Compound & Symmetry & System & Method & Remark & Result \\
\hline
wurtzite GaN & P63mc & Li on Ga's site, in its lowest form at each charge & HSE06 & not checked against measurements & relaxation volume for q = -2, E$_F$ at the VBM 1.7 Å^3; relaxation volume ΔV$_{rel}$ of the -2 charge state, Fermi energy at the conduction band edge -10.5 Å^3; rate of change of the formation energy with equibiaxial tensile strain in (001), charge -2, Fermi level at the top of the valence band 3 meV/%; dE_f/dε (uniaxial stress ∥ [100], tensile ε > 0, q = -2, E$_F$ = E$_{VBM}$) 1 meV/% \\
W & Im$\bar{3}$m, no. 229 & Ru$_\text{W}$–v$_\text{W}$ complex, in the lowest form on its migration path & PBEsol & this method missed its lab check & relaxation volume -7.6 Å^3 \\